Computed values

Compound & Space group & Functional & ΔE$_{f}$ [eV per atom] & experiment \\
\hline
monoclinic Ni$_{4}$PdPt & C2/m & r²SCAN & -0.02 & - \\
gamma-CuI & F-43m & r²SCAN & -0.19 & formation enthalpy = -67.8 kJ/mol, or -0.3513 eV/atom (298 K) \\
tetragonal Cs$_{2}$NiO$_{2}$ & I4/mmm & r2SCAN+rVV10 & -1.34 & - \\
GaHfS3 & P3m1 & r2SCAN+rVV10 & -1.39 & - \\
BeCoSiO4 & I212121 & r²SCAN & -2.40 & - \\
monoclinic N$_{11}$Pa$_{4}$Ta$_{4}$ & Pm & r²SCAN & -1.52 & - \\
Li4BeN2 & Immm & r²SCAN & -0.65 & - \\
MgMn2TeCl4 & P-3m1 & r2SCAN+U+rVV10 & -1.50 & - \\